Compound & Space group & System & Functional & Remark & Result \\
\hline
LiCuBr₂ & - & sheet & DFT (PBE) & - & electron affinity 3.16 eV \\
TiCo₆Pb₃Si₃ & P3m1 & - & PET-OMat-S (machine-learned potential) & without LO-TO splitting & highest zone-center phonon frequency 380 cm-1 \\
Cd₅ZnO₆ & P3̄m1 & 10 GPa & DFT (LDA) & - & volume 11.3 Å³/atom \\
HfZr₂VN₄ & P4mm & under biaxial strain of +2% in the (001) plane, other dimensions fixed & DFT (PBE) & - & net magnetic moment 0.23 μB/atom \\
Ge₂Si & Fm3̄m & at the lattice parameters of Pt₂Si & DFT (PBE) & - & lowest optical phonon at the zone centre (negative if imaginary) 203.1 cm⁻¹ \\
SnGe & Pmma & shear strain of +1.5% between the [100] and [010] directions & DFT (PBE) & - & mean distance to the nearest neighbour 2.636 Å; shortest distance from Sn to its first shell of neighbours 2.692 Å; longest distance from Sn to its first shell of neighbours 2.825 Å \\
Ge3Sn2C3 & P3m1 & - & PET-OMat-S (machine-learned potential) & - & volume 16.7 Å³/atom \\
Zr₂CN & R3̄m & ε_biax = +2% in the (0001) plane & DFT (r2SCAN) & - & volume 12.9 Å³/atom \\